First-principles data

* tetragonal Eu2CoAl4Si2 in No. 139: r²SCAN largest atomic magnetic moment 6.74 μB, μ_0M 0.00 T, magnitude of the spin polarisation P at the Fermi energy 0.00 %, energy of the lowest non-ferromagnetic order relative to the ferromagnetic state -9 meV per magnetic atom
* Ta16C8SbAs7 in P-6m2: PBEsol calculated bandgap energy 0.0 eV